CuAl2 (I4/mcm), randomly placed Ag atoms on Al sites, 2.9 per 100 lattice sites, or 4% of the Al sites
functional: DFT-PBEsol
crystallographic density Dx: 4.75 g cm⁻³
ΔV/V0 vs. the defect-free crystal with equal site count (uncertainty ≥ 0.5 percentage points): 0.1 %

W (Im-3m), randomly placed Mo atoms on W sites, 12.0 per 100 lattice sites
functional: DFT-PBEsol
crystallographic density Dx: 18.6 g cm⁻³
ΔV/V0 vs. the defect-free crystal with equal site count (uncertainty ≥ 0.5 percentage points): -0.3 %

vacancy-compensated Gd-doped Pca2₁ ZrO2, Gd on 12.5% of cation sites and vacancies on 3.12% of O sites, (001) film, +2% biaxial strain, one Zr28Gd4O62 SQS
functional: r²SCAN+rVV10
remark: a more distorted form of the stress-free polar phase is lower
volumetric mass density: 6.037 g cm⁻³
effective polar phonon frequency: 270 cm^-1

solid Pb(C15H27Si)2 (C15H27Si has SMILES Cc1c(C)c([Si](C)(C)C(C)(C)C)[c-](C)c1C), ordered model of a disordered molecular solid, P21/c symmetry, primitive-cell Z = 2
functional: rev-vdW-DF2
mass per unit volume: 1.421 g cm⁻³
unique-axis lattice constant: 9.211 Å

Ni3Al (trinickel aluminide) (No. 221), randomly placed Ni atoms on Al sites, 12.0 per 100 lattice sites, i.e. 48% of the Al sublattice, ferromagnetic initialization
functional: DFT-PBEsol
crystallographic density Dx: 8.54 g cm⁻³
ΔV/V0 vs. the defect-free crystal with equal site count (uncertainty ≥ 0.5 percentage points): -2.3 %

solid Cr(C10H10)(CO)3 (C10H10 has SMILES CC1=Cc2ccccc2C1), molecular crystal, space group P212121, 4 formula units per primitive cell
functional: rev-vdW-DF2
mass per unit volume: 1.619 g cm⁻³
lattice constant along the shortest cell axis: 8.543 Å
intermediate lattice parameter: 10.575 Å
largest lattice constant: 12.086 Å
lowest optical phonon frequency ω_opt(Γ): 35 cm^-1

NiSi2 (nickel disilicide) (No. 225), randomly placed Cl atoms on Si sites, c = 12.1/100 per lattice site, or 18% relative to Si sites only
functional: DFT-PBEsol
remark: the lattice partly rebuilt itself on relaxing; a cell changed shape, which a film might not allow
crystallographic density Dx: 4.52 g cm⁻³
ΔV/V0 vs. the defect-free crystal with equal site count (uncertainty ≥ 0.5 percentage points): 10.2 %

solid Tb(C5Me5)2(allyl), molecular solid, I-4, 4 f.u. per primitive cell
functional: rev-vdW-DF2
mass per unit volume: 1.476 g cm⁻³
lattice constant a: 22.502 Å
lattice constant c: 8.361 Å

P21/c monoclinic phase of ZrO2 with Y dopants on 6.25% of cation sites and W co-dopants on 3.12%, fully relaxed, single Zr29Y2WO64 SQS
functional: r²SCAN+rVV10
volumetric mass density: 5.943 g cm⁻³
effective polar phonon frequency: 341 cm^-1